DFT results

Within HSE06, Hg_Sn in tetragonal rutile SnO2 (charge +1, spin 1/2, about C2h symmetry, nucleus: Sn with 6 O at 2.03 to 2.07 Å, 2.04 Å from the atom with the most spin, mean of 2 alike) (remark: the isotropic part lacks core polarization) is found to have a principal ¹¹⁹Sn hyperfine coupling constant of smallest magnitude of 142 MHz, an intermediate-magnitude principal value of the ¹¹⁹Sn hyperfine tensor of 149 MHz and a largest-magnitude principal value of the ¹¹⁹Sn hyperfine tensor of 150 MHz.